CsNO₂ (space group No. 44)
functional: HSE06
crystal density: 2.869 g/cm3
average distance from each atom to its closest neighbor: 1.728 Å
a: 4.707 Å
unit cell dimension b: 6.211 Å
c-axis length: 7.082 Å
average Cs-site bond length (7 nearest neighbors): 3.208 Å
observed: CsNO2 (cubic, Pm-3m): density 3.5 g/cm³